First-principles data

r2SCAN+rVV10 shifted to the HSE06 gap gives C24H20FeN10O2 [P-1] a refractive index at a wavelength of 589 nm of 1.82.

r2SCAN shifted to the HSE06 gap predicts that monoclinic F6HgLiMg [C2/c, monoclinic] has a refractive index at a wavelength of 589 nm of 0.80.

r2SCAN shifted to the HSE06 gap gives rhombohedral Ag3Bi3NpS8 [R-3m, rhombohedral] an ordinary index n_o at 589 nm (E ⊥ c) of 3.91 and a refractive index along the c axis at 589 nm of 3.49.

r2SCAN shifted to the HSE06 gap gives monoclinic Ca3O6Os [P2_1/c, monoclinic] a refractive index at a wavelength of 589 nm of 1.60.

r2SCAN shifted to the HSE06 gap predicts that monoclinic Eu2Nb2O7 [C2/m, monoclinic] has a refractive index at a wavelength of 589 nm of 0.80 and an α at 589 nm (direct transitions only) of 4.7 per μm.

r2SCAN+U shifted to the HSE06 gap predicts that monoclinic LiMn2O8P2 [P2_1, monoclinic] has a refractive index at a wavelength of 589 nm of 0.98.

r2SCAN shifted to the HSE06 gap gives triclinic CrF12Rb6 [P-1, triclinic] a n(589 nm) at 20° from c of 1.49.

r2SCAN shifted to the HSE06 gap predicts that orthorhombic AuBaPuS3 [Cmcm, orthorhombic] has a refractive index along the a axis at 589 nm of 2.93, a RI at 589 nm (along b) of 2.64 and a refractive index along the c axis at 589 nm of 2.89.

r2SCAN shifted to the HSE06 gap with spin–orbit coupling predicts that tetragonal BiLaOTe2 [P4/nmm, tetragonal] has a refractive index at a wavelength of 589 nm of 2.30.

r2SCAN shifted to the HSE06 gap gives orthorhombic La2N4Pu [Pbam, orthorhombic] a refractive index at a wavelength of 589 nm of 2.52.

r2SCAN shifted to the HSE06 gap gives Na2ThPuN4 [P2/m] a refractive index at a wavelength of 589 nm of 2.37.

r2SCAN+U shifted to the HSE06 gap gives monoclinic Mo2O9Sr3Ti [C2, monoclinic] a refractive index at a wavelength of 589 nm of 1.60.

r2SCAN+U shifted to the HSE06 gap predicts that orthorhombic CoHgO8Pu2 [Cmmm, orthorhombic] has a refractive index at a wavelength of 589 nm of 2.78.

r2SCAN+U+rVV10 shifted to the HSE06 gap predicts that Rb2Fe2Br7 [P1] has a refractive index n at 39° from [100] (λ = 589 nm) of 1.93, an index of refraction at 589 nm along a principal axis tilted 56° from b of 2.02 and a n(589 nm) at 36° from c of 2.14.

r2SCAN shifted to the HSE06 gap predicts that monoclinic Cd2Na3O6Tc [C2/m, monoclinic] has a refractive index at a wavelength of 589 nm of 1.30.

r2SCAN+rVV10 shifted to the HSE06 gap gives C38H20N4O2 [P-1] a refractive index at a wavelength of 589 nm of 1.56.

r2SCAN+rVV10 shifted to the HSE06 gap gives monoclinic ClCuF10 [P2_1/c, monoclinic] a refractive index at a wavelength of 589 nm of 2.56.

r2SCAN+rVV10 shifted to the HSE06 gap predicts that monoclinic Au3Br4Cs8 [C2/m, monoclinic] has a n(589 nm) at 26° from c of 1.74 and a refractive index n at 18° from [100] (λ = 589 nm) of 1.89.

r2SCAN+rVV10 shifted to the HSE06 gap gives monoclinic K3Se6UV2 [C2/m, monoclinic] a refractive index at a wavelength of 589 nm of 1.52.

r2SCAN+U shifted to the HSE06 gap gives monoclinic BaMo8O24Sr7 [P2, monoclinic] a refractive index at a wavelength of 589 nm of 2.26.

r2SCAN+rVV10 shifted to the HSE06 gap gives triclinic AuF4O2 [P-1, triclinic] a refractive index at a wavelength of 589 nm of 0.93.

r2SCAN+rVV10 shifted to the HSE06 gap predicts that K2AuCl4 [P4/mmm] has a refractive index at a wavelength of 589 nm of 0.72.

r2SCAN shifted to the HSE06 gap predicts that double perovskite CaO6OsSr2 has a refractive index at a wavelength of 589 nm of 1.83.

r2SCAN+rVV10 shifted to the HSE06 gap predicts that rhombohedral Br2Ce [R3m, rhombohedral] has an ordinary index n_o at 589 nm (E ⊥ c) of 2.37 and a refractive index along the c axis at 589 nm of 2.04.

r2SCAN+rVV10 shifted to the HSE06 gap gives monoclinic Br3Cl2Cs6 [C2/m, monoclinic] a refractive index n at 30° from [100] (λ = 589 nm) of 1.20, a RI at 589 nm (along b) of 1.19 and a n(589 nm) at 49° from c of 1.33.

r2SCAN+rVV10 shifted to the HSE06 gap predicts that monoclinic CsLi3Np2S6 [C2/m, monoclinic] has a n(589 nm) at 19° from c of 2.22, a refractive index n at 25° from [100] (λ = 589 nm) of 2.49 and a RI at 589 nm (along b) of 2.75.

r2SCAN+U shifted to the HSE06 gap predicts that monoclinic CoMgO6Si2 [C2/c, monoclinic] has a refractive index n at 24° from [100] (λ = 589 nm) of 1.71, a n(589 nm) at 36° from c of 1.73 and a RI at 589 nm (along b) of 1.73.

r2SCAN shifted to the HSE06 gap predicts that trigonal BaO3Ru [P3m1, trigonal] has a refractive index at a wavelength of 589 nm of 1.68.

r2SCAN+U shifted to the HSE06 gap predicts that triclinic CaO12Ti4Y3 [P1, triclinic] has a refractive index at a wavelength of 589 nm of 2.00.

r2SCAN+rVV10 shifted to the HSE06 gap gives tetragonal ordered RbI0.5Br1.5 [P4_2/nmc, tetragonal] a refractive index at a wavelength of 589 nm of 2.99 and an optical birefringence at 589 nm of 4.018.

r2SCAN shifted to the HSE06 gap gives orthorhombic IrO5RbSr2 [Immm, orthorhombic] a refractive index at a wavelength of 589 nm of 1.78.

r2SCAN shifted to the HSE06 gap predicts that orthorhombic CsF9Pu3 [Amm2, orthorhombic] has a refractive index at a wavelength of 589 nm of 0.97 and an α at 589 nm (direct transitions only) of 13 per μm.